W/a-Al2O3/W junction with (110)-oriented electrodes, model's 3 W atoms bonded to nine W and one O in the electrode in a stack; PBEsol on r2SCAN geometries (remark: atoms' shifts narrowly missed their lab check; one small model of the interface; the stack has a lower, rebuilt form); average initial-state shift of the tungsten 4f binding energy with respect to its mean value inside the electrode: 0.35 eV; lowest W 4f binding energy shift without final-state screening, with zero at the mean line in the electrode interior: 0.15 eV; highest W 4f binding energy shift in the initial-state approximation, relative to the average binding energy in the electrode interior: 0.67 eV